Within r2SCAN, Li2K2P2O7 (C2/c, no. 15) is found to have an energy above hull of 0.0 meV/atom, a cohesive energy of 4.94 eV/atom and a density of 2.60 g/cm³. MnH2F6 (C2/c, no. 15) was studied in r²SCAN+U+rVV10, where its electron effective mass equals 28.00 electron masses. Within r2SCAN, GaMnDy (P-62m, no. 189) (remark: metallic, and in good metals electrons carry most of the heat) is found to have a bulk over shear modulus of 1.42, a longitudinal sound speed of 4.32 km/s, a transverse sound speed of 2.60 km/s, a mean sound speed of 2.88 km/s, a Debye temperature of 314 K and a minimum lattice thermal conductivity of 0.71 W/(m K). AgMgLa3 (Cmcm, no. 63) was studied in r2SCAN, where its volume equals 31 Å³ per atom. Within r2SCAN, Zn3MgK2F12 (R-3m, no. 166) is found to have a site moments (Zn) of 0.23 μB. VNbCaO6 (P-31c, no. 163) was studied in r2SCAN, where its electron mass (in the ab plane) equals 4.7 m_e and its electron mass (along c) equals 32 m_e. Ag2BaGeTe3S (P1, no. 1) was studied in r²SCAN+rVV10, where its bulk over shear modulus equals 2.55, its longitudinal sound speed equals 2.78 km/s, its transverse sound speed equals 1.41 km/s, its mean sound speed equals 1.58 km/s, its Debye temperature equals 152 K and its minimum lattice thermal conductivity equals 0.32 W/(m K). Within r2SCAN, Sn2Pd9Ta (P4/mmm, no. 123) is found to have an electrons per atom (filled shells, Ta 5d) of 3.6, a band centre from the Fermi level (filled shells, Ta 5d) of -3.91 eV, an electrons per atom (filled shells, Pd 4d) of 9.3, a band centre from the Fermi level (filled shells, Pd 4d) of -3.50 eV, an electrons per atom (filled shells, Sn 5s) of 1.4 and a band centre from the Fermi level (filled shells, Sn 5s) of -8.07 eV. RhPtBa2O6 (C2/m, no. 12) was studied in HSE06, where its computed least direct gap equals 0.33 eV. Within r2SCAN, Ca2Al5 (C2/m) is found to have a states at the Fermi level per eV per atom of its element (Ca 3d) of 0.29 and a states at the Fermi level per eV per atom of its element (Al 3p) of 0.21. Within r²SCAN shifted to the HSE06 gap, ScHO (F-43m, no. 216) is found to have a refractive index at long wavelengths of 2.20, an electronic permittivity of 4.82, a refractive index at 589 nm of 2.27, a Abbe number of 23, an onset of direct absorption at 1 per μm of 4.99 eV and a computed onset above band gap of 0.67 eV. Within r2SCAN, RbMgScF6 (Imma) is found to have a nearest neighbours (Mg–F) of 1.92 Å, a nearest neighbours (Sc–F) of 2.00 Å and a nearest neighbours (Rb–F) of 2.83 Å. Within r²SCAN+rVV10, Ta4SiTe4 (Pbam, no. 55) is found to have a permittivity at 633 nm (ε1) of 5.8 and a permittivity at 633 nm (ε2) of 14. CrSbF10 (P21/c) was studied in r²SCAN+U+rVV10, where its electrons per atom (filled shells, F 2p) equals 5.5 and its band centre from the valence band top (filled shells, F 2p) equals -2.65 eV. silver ditungstate (Ag2W2O7) (C2/m, no. 12) was studied in HSE06, where its computed band gap equals 3.2 eV. Au2Ca4Ba (P2_1/m, no. 11) was studied in r2SCAN, where its states at the Fermi level equals 0.87 per eV per atom.